First-principles data

Q: What does GGA-PBEsol give for the band of the symmetric Sn-C stretch of CH3 bonded to Sn (one mode per cell) at the reacting site before the step O-SnMe3* + H2O → O-SnMe2(OH)* + CH4 (earlier: SnMe4 binds at O-H and loses Me as CH4) on amorphous InGaZnO$_4$ with a surface OH density of 6.9 nm⁻² (1.2 nm² supercell) (remark: not checked against measurements; one small patch, and a learned potential made the glass; rough, from few k-points)?
A: The infrared intensity (per cell, summed over both in-plane directions) is 13 km/mol.

Q: What does DD-r²SCAN give for a divacancy (V2) in diamond-cubic Ge in Fd-3m (net spin moment: 1 μB for charge -1, 2 μB for charge -2) (remark: the spin is unsure; a lower electronic state was found; less sure for a partly filled level; depends on the cell's size)?
A: The transition level above valence band (-1/-2) is 0.27 eV and the transition level below conduction band (-1/-2) is 0.43 eV.